DFT results

[hybrid DFT (HSE06)] NaLiGeTeO6 in R3: a-axis lattice constant = 5.058 angstrom, lattice parameter c = 16.00 angstrom, crystal density = 4.582 g/cm³, ⟨dNN⟩ = 1.939 angstrom, shortest Li–neighbor distance in the first coordination shell = 1.936 angstrom, longest Li bond length in the first coordination shell = 1.936 angstrom
[hybrid DFT (HSE06)] CaIr₂Pb₇ in I4/mmm (remark: without LO-TO splitting): ω_max(Γ) = 154 cm^-1
[DFT (r2SCAN)] ordered Zn₀.₈Hg₀.₂Se₀.₂Te₀.₈ in P1, biaxially strained by +2.4% in the (001) plane: V/N = 29.3 Å3/atom
[MEAM (force field)] MnFe₂Co₂ in Fmm2, under +1.12% shear between [010] and [001]: energy difference ΔE with respect to the unstrained lattice = 0.097 meV atom⁻¹, shearing stress (τ) = 0.240 GPa
[PET-OMat-S (machine-learned potential)] Cd₂V₃O₈ in C2/m (remark: without LO-TO splitting): ω_max(Γ) = 676 cm^-1
[DFT-PBEsol] Mg₂BeCd₃Se₆ in P3m1: Debye temperature derived from elastic moduli = 205.8 K
[DFT-PBEsol] Nb₂VMn₃ in P6₃/mmc, parallel spin alignment: a-axis lattice constant = 4.879 angstrom, lattice parameter c = 7.707 angstrom, crystal density = 8.396 g/cm³, ⟨dNN⟩ = 2.500 angstrom
[HSE06+D3] Sb₄TeSe₃Cl₄ in P3m1, (0001) biaxial strain, ε∥ = -2.4%, ε⊥ = 0 (remark: doubtful: the k-points may have missed a band edge, or a crossing of bands): calculated electronic band gap = 1.63 eV